{"formula": "Al6Ge5", "sg": "R-3c", "xc": "MACE-MPA-0 (machine-learned potential)", "Voigt–Reuss–Hill shear modulus [GPa]": 22.32, "modulus of elasticity (Hill average) [GPa]": 60.66, "elastic constant C11 [GPa]": 103.0, "elastic constant C12 [GPa]": 51.08, "elastic constant C13 [GPa]": 56.59, "elastic constant C33 [GPa]": 111.3}
{"formula": "EuPtAl₂ intermetallic", "sg": "No. 63", "xc": "PBEsol", "magnetic moment [μB per atom]": 1.8}
{"formula": "B-tantalum pentoxide", "case": "-4.5% strain along [100], no Poisson relaxation", "xc": "HSE06", "average nearest-neighbor distance [angstrom]": 1.876, "shortest Ta–neighbor distance in the first coordination shell [angstrom]": 1.826, "maximum distance from Ta to its first-shell neighbors [angstrom]": 2.175}
{"formula": "lead cadmium sulfide Pb₂CdS₃", "sg": "No. 139", "xc": "SCAN", "calculated minimum vertical band gap [eV]": 1.251}
{"formula": "TaNb₂MoW₁₂ intermetallic", "sg": "No. 69", "case": "12 GPa", "xc": "r²SCAN", "maximum distance from Ta to its first-shell neighbors [angstrom]": 2.729, "ΔV/V0 [%]": -3.772}
{"formula": "silicon disulfide (SiS₂)", "sg": "No. 14", "case": "in the unit cell of GeS₂", "xc": "rVV10", "calculated minimum vertical band gap [eV]": 2.556}
{"formula": "Sr₂CuSb₂O₈", "sg": "No. 12", "case": "in the unit cell of Sr₂CuP₂O₈", "xc": "rSCAN", "largest atomic spin magnetic moment [Bohr magnetons]": 0.628}
{"formula": "RuPt intermetallic", "sg": "No. 123", "xc": "GW (G₀W₀@PBE)", "D(E) averaged from about 0.2 eV below to about 0.2 eV above EF [states/eV per atom]": 1.365, "⟨vF⟩ [10⁵ m/s]": 4.696}
{"formula": "Pd₇Al intermetallic", "sg": "No. 139", "xc": "PBEsol", "D(E) averaged from about 0.2 eV below to about 0.2 eV above EF [states/eV per atom]": 1.121}
{"formula": "yttrium cobalt oxide Y₃CoO", "sg": "No. 127", "xc": "PBEsol", "remark": "without LO-TO splitting", "highest phonon wavenumber at q = 0 (without LO–TO splitting) [cm-1]": 404}
{"formula": "gold bismuth arsenide AuBiAs", "sg": "No. 198", "xc": "HSE06", "bulk elastic modulus [GPa]": 85}
{"formula": "Pd₃Au₃In₂ intermetallic", "sg": "No. 47", "case": "-1.5% [001] uniaxial strain", "xc": "r²SCAN", "E(ε) − E(0) [meV/atom]": 0.768, "uniaxial stress σ (positive in tension) [GPa]": -0.804}